First-principles data

| Compound | Case | Theory | Remark | Optical (conductivity) effective mass of holes [m₀] | Drude plasma frequency [eV] |
|---|---|---|---|---|---|
| Si (Fd-3m) with B on 3.12% of the Si sites (1.5×10²¹ cm⁻³) | periodic array of neutral dopants, at the undoped r2SCAN lattice, no spin-orbit coupling | LAK on r²SCAN geometries | the same calculation in HSE06 missed its lab check | 0.410 | 2.28 |